Calculations on amorphous Ge31Si19Ga14Te36 with r2SCAN with HSE06's shift (remark: a learned potential made the glass; this method failed a lab check: Tauc gap, between like materials) yield a calculated optical band gap (Tauc) of 0.693 eV.
Calculations on amorphous Sb-Se-As-Ge (35 at.% Se, 20 at.% As and 10 at.% Ge, balance Sb) with DFT (r2SCAN) (remark: a learned potential made the glass) yield a zero-frequency dielectric constant of 21.6.
With r2SCAN+rVV10, we obtain for amorphous As26Se41Te33 (remark: a learned potential made the glass) a material density of 4.906 g/cc, a modulus of elasticity in tension of 16.1 GPa, a mean coordination of 2.32, an average bond length of 2.552 Å and an energy of formation from the elements of 0.0419 eV atom⁻¹.
Calculations on amorphous Ge18Si18Te64 with DFT (r2SCAN) (remark: a learned potential made the glass) yield a zero-frequency dielectric constant of 15.4.
Calculations on amorphous Se-Ge-Te (26 at.% Ge and 24 at.% Te, balance Se) with r2SCAN with HSE06's shift (remark: a learned potential made the glass) yield a refractive index at a wavelength of 1550 nm of 2.819.
Calculations on amorphous GeS with DFT (r2SCAN) (remark: a learned potential made the glass) yield a zero-frequency dielectric constant of 19.7.
Calculations on amorphous lanthanum zirconium barium oxide (Zr/(La+Zr+Ba) = 0.26, Ba/(La+Zr+Ba) = 0.24) with r2SCAN+rVV10 (remark: a learned potential made the glass) yield a material density of 5.747 g/cc, a modulus of elasticity in tension of 66.9 GPa, an average number of nearest neighbors per cation of 6.18, an average bond length of 2.439 Å and an energy of formation from the elements of -3.54 eV atom⁻¹.
Calculations on amorphous Si51Y30Al19 oxynitride with 40% N with r2SCAN+rVV10 (remark: a learned potential made the glass) yield a material density of 3.720 g/cc, a modulus of elasticity in tension of 133 GPa, an average number of nearest neighbors per cation of 4.75, an average bond length of 1.975 Å and an energy of formation from the elements of -2.50 eV atom⁻¹.
With r2SCAN with HSE06's shift, we obtain for amorphous SiBLaON (28.2 at.% Si, 7 at.% B, 6.2 at.% La, 23.4 at.% O and 35.2 at.% N) (remark: a learned potential made the glass) a refractive index at a wavelength of 633 nm of 1.906.
With r2SCAN with HSE06's shift, we obtain for amorphous titanium bismuth oxide (Ti₀.₇₆Bi₀.₂₄O₁.₈₈) (remark: a learned potential made the glass) a calculated optical band gap (Tauc) of 3.65 eV and a refractive index at a wavelength of 633 nm of 2.435.
Calculations on amorphous silicon boron oxide (Si₀.₈₁B₀.₁₉O₁.₉₀₅) with r2SCAN with HSE06's shift (remark: a learned potential made the glass) yield a calculated optical band gap (Tauc) of 8.47 eV and a refractive index at a wavelength of 633 nm of 1.450.
Calculations on amorphous hafnium titanium zirconium oxide (Hf₀.₅Ti₀.₃₈Zr₀.₁₂O₂) with DFT (r2SCAN) (remark: a learned potential made the glass) yield a zero-frequency dielectric constant of 23.5.